Computed values

At the hybrid DFT (HSE06) level, RaLu2O4 (space group Fd-3m) shows a net spin moment of 0.00 μ_B/atom.